Calculations on the N(CH3)3 adlayer on the Al-terminated RuAl(100) surface (1.07 nm² cell) with optB88-vdW//rev-vdW-DF2 (remark: not checked against measurements) yield an E_ads per adsorbate at 0.9 nm⁻² (average, negative = bound) of -1.05 eV, an E_ads per adsorbate at 1.9 nm⁻² (average, negative = bound) of -1.01 eV and an E_ads per adsorbate at 2.8 nm⁻² (average, negative = bound) of -0.99 eV. Calculations on SiH4* → SiH3* + H* on Mo(110) precovered with 5.3 Cl/nm² (1.12 nm² cell) with rev-vdW-DF2 (remark: this method missed its lab check on clean surfaces' barriers; the layer rearranges into a higher form than its reference, and a lower one may exist; the clean surface's value is doubtful) yield a change in transition-state energy from the clean surface, with both energies relative to the gas of 0.84 eV. With r2SCAN meta-GGA, we obtain for Te-doped InAs (F-43m, 6.6×10²⁰ cm⁻³, 3.7% of As sites substituted) (periodic array of neutral dopants, at the undoped r2SCAN+rVV10 lattice, no spin-orbit coupling) (remark: not checked against measurements; the sampled k-points may miss some valleys) a Fermi energy above the conduction band edge for jellium doping of the pure host to the same electron density of 1.343 eV. Calculations on free-standing single layer of 1T-SnS2 with one adsorbed chlorine atom with r2SCAN+rVV10 + SOC (remark: such values missed their lab check) yield an E(+/-) - E_VBM of 1.32 eV, an E_CBM - E(+/-) of 0.64 eV and a (+1/-1) charge transition level relative to the vacuum level of -5.79 eV.